Calculated properties

crystal	case	theory	transition-state Bader charge of the reacting Cl atom [e]
clean (110) facet of Mo	reaction MoO2Cl2 → MoO2Cl* + Cl* at a full inhibitor layer of aniline (bound by aniline → C6H6N* + ½ H2; 2.6 per nm²), less one molecule per cell,, 1.54 nm² cell	r²SCAN+rVV10	-0.67